DFT-HSE06 run on CaCu2Ge [P63/mmc] finished: theoretical band-gap energy = 0.0 eV
DFT-r2SCAN run on orthorhombic GdY2PdPt2In3 [Amm2] finished: partial DOS of In 5p states at E_F per eV and In atom = 0.73
DFT-r2SCAN run on orthorhombic Pt5Al [Cmmm] finished: product of resistivity and electron mean free path along the least favourable axis = 13.5 ×10⁻¹⁶ Ω m²
DFT-r2SCAN run on hexagonal MoRhIr6 [P-6m2] finished: shear modulus = 162 GPa, Young's modulus (Y) = 422 GPa, Poisson's ratio ν = 0.30, crystal density = 19.7 g cm⁻³, incompressibility K = 357 GPa, elastic anisotropy (universal index) = 0.35
DFT-r2SCAN run on Ca2Pd3AgGe4 [P-4m2] (remark: metallic, and in good metals electrons carry most of the heat) finished: K/μ = 3.81, speed of longitudinal sound waves = 4.28 km/s, transverse speed of sound = 1.89 km/s, mean sound speed = 2.13 km/s, Debye temperature (Θ_D) = 237 K, glass limit of κ_lat = 0.62 W m-1 K-1
DFT-r2SCAN run on monoclinic SrCa3Sn4O12 [Pm] finished: ΔH_f = -2.5 eV/atom
r²SCAN+U run on orthorhombic Na5NiO2(CO3) [Pmm2] finished: AFM ordering temperature (T_N) = 5.2 K, magnetic transition temperature (MFA) = 13 K, Curie–Weiss temperature = -14 K, magnon bandwidth W = 6.9 meV, spin-wave velocity v_sw (maximum) = 4.1 km/s
DFT-r2SCAN run on Ca2Y2Rh3 [R-3m] finished: incompressibility = 62 GPa
DFT-r2SCAN run on rhombohedral NiPd4 [R-3m] finished: ΔH_f = 0.0 eV/atom
r²SCAN+rVV10 run on orthorhombic K2AuBi [Cmcm] finished: stiffness matrix element C11 = 37.7 GPa, stiffness matrix element C12 = 11.9 GPa, stiffness matrix element C13 = 4.8 GPa, stiffness matrix element C22 = 39.8 GPa, stiffness matrix element C23 = 20.5 GPa, stiffness matrix element C33 = 26.0 GPa
DFT-r2SCAN run on cubic ScNi3C [Pm-3m] finished: Bader volume averaged over Sc sites = 10.1 Å3, Bader volume averaged over Ni sites = 12.7 Å3, Bader volume averaged over C sites = 8.6 Å3
DFT-r2SCAN run on orthorhombic La2PtSn4 [Amm2] finished: 400–700 nm absorption cross section per volume of a sphere in water in the small-particle limit = 14 μm²/μm³, 700–1350 nm absorption cross section per volume of a sphere in water in the small-particle limit = 5.6 μm²/μm³